crystal & space group & functional & interband ε2 (0.5 eV) & interband ε2 (0.75 eV) & interband ε2 (1 eV) & interband ε2 (1.25 eV) & interband ε2 (1.5 eV) & interband ε2 (2 eV) \\
\hline
ordered La$_2$SbTe$_{0.5}$S$_{0.5}$ & Imma & r2SCAN+rVV10 & 13 & 4.4 & 1.9 & 1.1 & 1.5 & 5.4 \\
CaInSn$_2$ & P4/mmm & r2SCAN & 86 & 49 & 39 & 32 & 26 & 17 \\